rev-vdW-DF2//r²SCAN+rVV10 gives the reaction B-O-H* + AlMe3 → B-O-AlMe2* + CH4 (next cycle's ligand exchange; following O-H* + BCl3 → O-BCl2* + HCl and then O-BCl2* + H2O → O-BCl(OH)* + HCl and then O-BCl(OH)* + H2O → O-B(OH)2* + HCl; the grafted B is bonded to one O of the surface) on (101)-oriented alpha-cristobalite SiO$_2$ with a silanol number of 4.9 OH/nm2 (all single silanols) (1.63 nm² cell) (remark: r2SCAN+rVV10 missed its lab check on barriers) a forward barrier from the adsorbed state of 0.50 eV and a transition state energy E$_{TS}$ referenced to the non-interacting reactants of -0.46 eV.